TlHgO (space group C2/m), at 300 K by r²SCAN+rVV10 → third-order force as a percentage of the second-order force for classical thermal displacements 23, percent of heat-carrying phonon scattering due to four-phonon processes 13, wave-like tunneling share of κL in percent 5
Al₂GaBiS₆ (space group C2/c), calculated at 300 K by r²SCAN+rVV10 → third-order force as a percentage of the second-order force for classical thermal displacements 18, percent of heat-carrying phonon scattering due to four-phonon processes 11, wave-like tunneling share of κL in percent 13
CdSeO3 (space group Pnma), at 300 K by r2SCAN → third-order force as a percentage of the second-order force for classical thermal displacements 16, percent of heat-carrying phonon scattering due to four-phonon processes 7, wave-like tunneling share of κL in percent 8
CoMgSiO₄ (space group Pnma), calculated at 600 K by r²SCAN+U → third-order force as a percentage of the second-order force for classical thermal displacements 20, percent of heat-carrying phonon scattering due to four-phonon processes 11, wave-like tunneling share of κL in percent 20
CrIn₂S₄ (space group Imma), calculated at 300 K by r2SCAN → third-order force as a percentage of the second-order force for classical thermal displacements 21, percent of heat-carrying phonon scattering due to four-phonon processes 7, wave-like tunneling share of κL in percent 5
PbUO₄ (lead uranate) (space group Pbcm), calculated at 300 K by r2SCAN → third-order force as a percentage of the second-order force for classical thermal displacements 16, percent of heat-carrying phonon scattering due to four-phonon processes 13, wave-like tunneling share of κL in percent 27
Y3AlO6 (space group R-3), at 300 K by r2SCAN → third-order force as a percentage of the second-order force for classical thermal displacements 13, percent of heat-carrying phonon scattering due to four-phonon processes 2, wave-like tunneling share of κL in percent 5
Al₂AsP (space group P-4m2), calculated at 600 K by r2SCAN → third-order force as a percentage of the second-order force for classical thermal displacements 23, percent of heat-carrying phonon scattering due to four-phonon processes 14, wave-like tunneling share of κL in percent 0.00
Nb2Se9 (space group P-1), at 300 K by r²SCAN+rVV10 → third-order force as a percentage of the second-order force for classical thermal displacements 16, percent of heat-carrying phonon scattering due to four-phonon processes 18, wave-like tunneling share of κL in percent 10
Th₂FeSe₅ (space group C2/c), calculated at 300 K by r2SCAN → third-order force as a percentage of the second-order force for classical thermal displacements 17, percent of heat-carrying phonon scattering due to four-phonon processes 6, wave-like tunneling share of κL in percent 16
Mn₃Mg₂O₈ (space group C2/m), calculated at 300 K by r²SCAN+U → third-order force as a percentage of the second-order force for classical thermal displacements 13, percent of heat-carrying phonon scattering due to four-phonon processes 6, wave-like tunneling share of κL in percent 2
TlBaAsS4 (space group P21/m), at 300 K by r²SCAN+rVV10 → third-order force as a percentage of the second-order force for classical thermal displacements 19, percent of heat-carrying phonon scattering due to four-phonon processes 23, wave-like tunneling share of κL in percent 23
Ba2Ag(BO3)2 (space group C2/m), at 300 K by r2SCAN → third-order force as a percentage of the second-order force for classical thermal displacements 16, percent of heat-carrying phonon scattering due to four-phonon processes 11, wave-like tunneling share of κL in percent 6
Li4Ca2MgSi2N6 (space group C2/m), at 600 K by r2SCAN → third-order force as a percentage of the second-order force for classical thermal displacements 21, percent of heat-carrying phonon scattering due to four-phonon processes 13, wave-like tunneling share of κL in percent 19
AlInSeS₂ (space group Cmc2₁), calculated at 600 K by r²SCAN+rVV10 → third-order force as a percentage of the second-order force for classical thermal displacements 25, percent of heat-carrying phonon scattering due to four-phonon processes 12, wave-like tunneling share of κL in percent 6
VAlCe₃S₇ (space group P6₃), calculated at 300 K by r2SCAN → third-order force as a percentage of the second-order force for classical thermal displacements 18, percent of heat-carrying phonon scattering due to four-phonon processes 4, wave-like tunneling share of κL in percent 11